ωB97M-V//r2SCAN+rVV10 run on SiH4 adsorbed on fluorinated α-Al2O3(0001), with 5.1 terminal F and 5.1 bridging F per nm², coverage 0.73 per nm², intact (remark: not checked against measurements) finished: E_ads (negative for stable adsorption) = -0.35 eV
rev-vdW-DF2 run on SiH3/W(110), cell cross-section 1.14 nm^2 (remark: lies above a mixture of thinner and denser layers in rev-vdW-DF2) finished: Φ at 1.8 adsorbates per nm² = 4.72 eV, mean atoms-in-molecules (Bader) net charge per adsorbate at 1.8 per square nanometre = -0.46 e, Φ at 2.6 adsorbates per nm² = 4.66 eV, mean atoms-in-molecules (Bader) net charge per adsorbate at 2.6 per square nanometre = -0.47 e
r2SCAN run on argutite (germanium(IV) oxide), V_O-Si_Ge complex, q = 0 (remark: such values missed their lab check) finished: initial-state ΔBE(O 1s) vs. defect-free crystal (single atom at r = 3.6 Å from defect center) = -0.43 eV
B2GP-PLYP-D3(BJ)//ωB97X-D3(BJ) run on the gas-phase ion-pair formation e⁻ + IrCp(PF3) → Ir(PF3)⁺ + Cp⁻ + e⁻ (remark: not checked against measurements; a ground state's spin is unsure) finished: 0 K thermochemical threshold energy = 9.92 eV
r2SCAN ΔSCF on r2SCAN+rVV10 geometries run on (2×2)-O/Ru(0001) (0.25 ML, hcp hollow), I atom (bonded to C, and to Ru of the surface) of intact adsorbed EtI, areal coverage of 0.99 per square nanometer (remark: not checked against measurements) finished: core-level I 3d5/2 binding-energy shift (relative to I bonded to C in gaseous EtI, after adding the adsorbate-free surface's work function) = -0.85 eV, initial-state part of the I 3d5/2 shift (relative to I bonded to C in gaseous EtI, after adding the adsorbate-free surface's work function) = 1.97 eV, final-state (screening) part of the I 3d5/2 shift (relative to I bonded to C in gaseous EtI, after adding the adsorbate-free surface's work function) = -2.82 eV
HSE06 on r2SCAN geometries run on InGaZnO4 (R3m) with W on 25% of the Ga sites (3.1×10²¹ cm⁻³), crystal with Ga and Zn in separate layers, periodic array of neutral dopants, at the undoped r2SCAN lattice, site symmetry m, no spin-orbit coupling (remark: this method missed its lab check; another form is close in energy, and other methods may prefer it; dopant states pin the Fermi level, so the carrier count is an estimate) finished: EF relative to the VB edge = 3.670 eV, optical band gap widening = 0.642 eV
PBEsol + Boltzmann transport with a constant mean free path run on beta-lithium aluminide (Fd-3m), DFT-r2SCAN optimised crystal structure (remark: not checked against measurements) finished: relative resistivity change in a transverse magnetic field (orbital effect, averaged over three axes, B times mean free path of 100 T nm) = 3.6 %, relative resistivity change in a transverse magnetic field (orbital effect, averaged over three axes, B times mean free path of 1000 T nm) = 110 %, longitudinal Lorentz-force magnetoresistance Δρ/ρ0 (three-axis mean, B × mean free path = 100 T nm) = 1.7 %, longitudinal Lorentz-force magnetoresistance Δρ/ρ0 (three-axis mean, B × mean free path = 1000 T nm) = 37 %
PBE0-D3(BJ)//ωB97X-D3(BJ) run on gas-phase dissociative ionization e⁻ + SnCl4(NMe3) → SnCl4 + NMe3⁺ + 2 e⁻ (remark: not checked against measurements) finished: 0 K thermochemical threshold energy = 8.34 eV
r2SCAN+rVV10 run on methyl-terminated amorphous SiO2 (model SiOCH, 2.8 Si-CH3 nm⁻² and 1.4 OH nm⁻²) with MoOCl4 chemisorbed via O-H* + MoOCl4 → O-MoOCl3* + HCl, H2 adsorbed, simulation cell cross-section 1.45 nm² (remark: one patch of a glass that a learned potential made; the reference surface relaxed to a lower form; the slab may have a lower form) finished: d(H_ads–O_surf), shortest = 2.84 Å, Q_Bader(adsorbate) = 0.00 e
TASK run on an O vacancy near the interface of amorphous HfO2 on monolayer WSe2, 5.0 Å into the amorphous HfO2 from interface 2, at a site bonded to 3 Hf (remark: one site in one model; shallow levels aren't counted; the defect moves or rebonds away from this site; a lower structure may be missing) finished: charge state of lowest formation energy for EF from Ev to Ec of monolayer WSe2 = 2 e
r2SCAN+rVV10 on r2SCAN geometries run on one extra Li atom in a BPSG network with three B and two P to every 14 Si, in charge state +1, mean value across supercells (remark: not checked against measurements; the glass is a bond-switching model) finished: energy barrier to migrate 10 Å from the most stable site = 1.49 eV
r2SCAN run on antipolar orthorhombic (Pbca) ZrO2 with Co on 9.38% of the cation sites and compensating vacancies on 4.69% of the O sites, stress-free, one quasi-random Zr29Co3O61 cell (remark: not checked against measurements) finished: total energy relative to the ferroelectric orthorhombic phase (Pca21) = -13.5 meV per formula unit